Computed values

KFe2As2(101) [I4/mmm], slab thickness = 7.2 Å / GGA-PBE / surface energy per unit area 0.8 J m⁻²